DFT results

Calculations on the reaction PH3(g) → PH2* + H* (dissociative adsorption; PH2 goes to the Ga atom and H to the As atom) at two top atoms that surface each other across a trough (bare Ga and bare As) on bare GaAs(110) surface (1.35 nm² supercell) with r2SCAN+rVV10 yield a product-state bond length of the newly formed P–Ga bond of 2.35 angstrom and a product-state bond length of the newly formed H–As bond of 1.51 angstrom.